Simulation summary

* formation of the Zn(OH)⁺/Cl⁻ ion pair in electron collisions with free ZnCl(OH) molecules: PBE0-D3(BJ)//ωB97X-D3(BJ) (remark: not checked against measurements) thermochemical threshold at 0 K 9.62 eV
* gas-phase DEA reaction IrOBr3 + e⁻ → IrOBr2⁻ + Br: ωB97M-V//ωB97X-D3(BJ) (remark: not checked against measurements) thermochemical threshold at 0 K -1.37 eV
* the gas-phase ion-pair formation e⁻ + SiH2ClBr → SiH2Cl⁺ + Br⁻ + e⁻: ωB97M-V//ωB97X-D3(BJ) (remark: not checked against measurements) thermochemical threshold at 0 K 8.48 eV
* gas-phase dissociative ionization e⁻ + AlH2(NMe2) → AlH2 + NMe2⁺ + 2 e⁻: ωB97M-V//ωB97X-D3(BJ) (remark: not checked against measurements; a ground state's spin is unsure; the ion is taken intact, though it has a lower isomer) thermochemical threshold at 0 K 12.94 eV